## BaCPd₂Te in P4mm, -2% biaxial strain parallel to (001)
DFT-PBEsol results
density of states within about 0.2 eV of the Fermi energy: 0.407 states/eV per atom
energy relative to the unstrained structure: 6.084 meV/atom
average in-plane stress (σxx + σyy)/2 (tensile > 0): -2.410 GPa

## MoReSSe₃, nanosheet
DFT-PBE results
density of states within about 0.2 eV of the Fermi energy: 0.449 states/eV per atom

## WReO6 in P4/mmm, -2.4% biaxial strain in the (001) plane
DFT-r2SCAN results
density of states within about 0.2 eV of the Fermi energy: 0.161 states/eV per atom

## CGeSiSn in R3m, +1% uniaxial deformation along [0001]
DFT (LDA) results
density of states within about 0.2 eV of the Fermi energy: 0.040 states/eV per atom
energy relative to the unstrained structure: 1.281 meV/atom
stress along the uniaxial loading direction (positive for tension): 2.256 GPa

## GeMgTl in P6₃mc
DFT-PBE results
density of states within about 0.2 eV of the Fermi energy: 0.435 states/eV per atom

## Al₄CoNiPt₂ in Pm
DFT (LDA) results
density of states within about 0.2 eV of the Fermi energy: 0.298 states/eV per atom

## C₄HfTa₃ in C2/m, +2% biaxial strain parallel to (100)
DFT-PBEsol results
density of states within about 0.2 eV of the Fermi energy: 0.305 states/eV per atom
energy relative to the unstrained structure: 16.99 meV/atom
average in-plane stress (σxx + σyy)/2 (tensile > 0): 11.83 GPa

## ZnSnN₂ (zinc tin nitride) in P-6m2, in the ZnGeN₂ lattice
PBE+D3(BJ) results
density of states within about 0.2 eV of the Fermi energy: 0.225 states/eV per atom

## TaNiAl2 in I-4m2, +1% uniaxial strain along [110]
DFT (LDA) results
density of states within about 0.2 eV of the Fermi energy: 0.750 states/eV per atom
mean carrier speed at the Fermi energy: 3.172 10⁵ m/s
energy relative to the unstrained structure: 1.042 meV/atom

## ordered PtSi₀.₅Ge₀.₅ in Pmc2₁
DFT-PBEsol results
density of states within about 0.2 eV of the Fermi energy: 0.235 states/eV per atom

## S₆SiSnZr in P3m1
DFT-PBEsol results
density of states within about 0.2 eV of the Fermi energy: 0.329 states/eV per atom

## HfMoSi₄Ti₂ in Pmm2, P = 4 GPa
DFT-PBE results
remark: doubtful
density of states within about 0.2 eV of the Fermi energy: 0.604 states/eV per atom

## Al₄Ni₃ in C2/m, -1.2% biaxial strain parallel to (100)
DFT-PBEsol results
density of states within about 0.2 eV of the Fermi energy: 0.479 states/eV per atom
energy relative to the unstrained structure: 1.409 meV/atom
average in-plane stress (σxx + σyy)/2 (tensile > 0): -1.571 GPa

## O₄TaW in I-4m2, pressure: 12 GPa, input structure: I-4m2
DFT-r2SCAN results
density of states within about 0.2 eV of the Fermi energy: 0.196 states/eV per atom

## FeMnNiPt in Pmmm, +2% biaxial strain parallel to (100)
DFT-PBE results
remark: not the ground state
density of states within about 0.2 eV of the Fermi energy: 1.111 states/eV per atom
spin polarization near EF: 21.32 %
highest spin magnetic moment among all atomic sites: 2.740 Bohr magnetons

## AuSn in P6₃/mmc, in the PtSn lattice
RPBE results
density of states within about 0.2 eV of the Fermi energy: 0.316 states/eV per atom
mean carrier speed at the Fermi energy: 11.32 10⁵ m/s

## Zr3AlN in Cmcm, -1.5% biaxial strain in the (001) plane
LAK results
density of states within about 0.2 eV of the Fermi energy: 0.477 states/eV per atom
energy relative to the unstrained structure: 7.344 meV/atom
average in-plane stress (σxx + σyy)/2 (tensile > 0): -4.508 GPa

## Hf₃Te₄ in R-3m
PBE+D3(BJ) results
density of states within about 0.2 eV of the Fermi energy: 0.780 states/eV per atom

## S₅TaV in I4mm, P = 8 GPa
SCAN results
density of states within about 0.2 eV of the Fermi energy: 0.432 states/eV per atom

## S₄WZr in P2/m, P = 1.5 GPa
r2SCAN+rVV10 results
density of states within about 0.2 eV of the Fermi energy: 0.506 states/eV per atom

## Co₂Fe₃Ni in P4/mmm, -1% biaxial strain parallel to (100)
DFT-PBE results
remark: doubtful
density of states within about 0.2 eV of the Fermi energy: 1.024 states/eV per atom
spin polarization near EF: -72.00 %
energy relative to the unstrained structure: 0.525 meV/atom

## NbO₄Zr in R-3m, uniaxial ε_[11-20] = -2.25%, ε⊥ = 0
DFT-PBE results
density of states within about 0.2 eV of the Fermi energy: 0.934 states/eV per atom
energy relative to the unstrained structure: 5.920 meV/atom
stress along the uniaxial loading direction (positive for tension): -7.787 GPa

## AsAuCu₂Te₄ in P-42m
PW91 results
density of states within about 0.2 eV of the Fermi energy: 0.618 states/eV per atom

## hcp vanadium metal
DFT-PBEsol results
density of states within about 0.2 eV of the Fermi energy: 1.722 states/eV per atom